{"formula": "C12H9Cl4NO", "sg": "P-1", "xc": "HSE06", "calculated band gap [eV]": 4.47}
{"formula": "CeCd3As3", "sg": "Cmcm", "xc": "HSE06", "calculated band gap [eV]": 1.14}
{"formula": "KTlV2Br8", "sg": "R-3", "xc": "HSE06", "calculated band gap [eV]": 3.30}
{"formula": "Cs2AgCuBr4", "sg": "Fddd", "xc": "HSE06", "calculated band gap [eV]": 3.52}
{"formula": "LaIr₃Ge₂", "sg": "P6/mmm", "xc": "r2SCAN", "calculated band gap [eV]": 0.00}
{"formula": "SrAgScSe₃", "sg": "P2₁/m", "xc": "HSE06", "calculated band gap [eV]": 1.43}
{"formula": "LaAgO₂", "sg": "P6₃/mmc", "xc": "HSE06", "calculated band gap [eV]": 4.24}
{"formula": "Cu₂In₂O₅", "sg": "P2/c", "xc": "r2SCAN+U", "calculated band gap [eV]": 1.47}
{"formula": "ferric borate", "sg": "Pnma", "xc": "HSE06", "calculated band gap [eV]": 3.56}
{"formula": "TlSrYCl₆", "sg": "P3̄1c", "xc": "HSE06", "calculated band gap [eV]": 5.31}
{"formula": "In3Ga2", "sg": "P4/mbm", "xc": "r2SCAN", "calculated band gap [eV]": 0.00}
{"formula": "La₅Bi₄As", "sg": "I4/mmm", "xc": "HSE06", "calculated band gap [eV]": 0.00}
{"formula": "Sc₆Si₂Bi", "sg": "Immm", "xc": "r2SCAN", "calculated band gap [eV]": 0.00}
{"formula": "germyl chloride", "sg": "Cmc2₁", "xc": "HSE06", "calculated band gap [eV]": 5.97}
{"formula": "C₁₃H₁₈BrNO₂S", "sg": "P1̄", "xc": "HSE06", "calculated band gap [eV]": 5.00}
{"formula": "Zr₃Pd₃In₂Al", "sg": "Amm2", "xc": "r2SCAN", "calculated band gap [eV]": 0.00}
{"formula": "Rb3LaNp2O9", "sg": "P-3m1", "xc": "HSE06", "calculated band gap [eV]": 3.66}
{"formula": "RbAuF₂", "sg": "P6₃/mmc", "xc": "r2SCAN", "calculated band gap [eV]": 3.57}
{"formula": "C₂₄H₂₂N₈O₈Zn", "sg": "P1̄", "xc": "HSE06", "calculated band gap [eV]": 3.15}
{"formula": "GdAlCO", "sg": "R3̄m", "xc": "HSE06", "calculated band gap [eV]": 0.77}
{"formula": "Zr₃GeO₈", "sg": "I4̄2m", "xc": "GW (G0W0 from r2SCAN)", "calculated band gap [eV]": 6.15}
{"formula": "RbCuMgTe2", "sg": "Cmme", "xc": "HSE06", "calculated band gap [eV]": 2.93}
{"formula": "Nb₂SeSBr₂", "sg": "Imm2", "xc": "HSE06", "calculated band gap [eV]": 0.88}
{"formula": "CsWAsO₆", "sg": "Ima2", "xc": "HSE06", "calculated band gap [eV]": 3.81}